1. Hf2Co2Ni in Immm, No. 71: r²SCAN largest magnetic moment from the spin density integrated over an atomic sphere 0.72 μB
2. La3CoBi in Pnma, No. 62: r2SCAN+rVV10 largest magnetic moment from the spin density integrated over an atomic sphere 0.16 μB